(31-40)-plane 180° domain wall of wz-GaN, array of kinks spaced 3.5 cells apart on an IDB*, wall moves as the kinks move, +1% equibiaxial strain in the (0001) plane / r²SCAN+rVV10 / Ga mean bond length (domain interior): 1.954 angstrom / mean bond length of Ga at the wall: 1.949 angstrom / mean Ga bond length at the transition state for domain-wall motion: 1.946 angstrom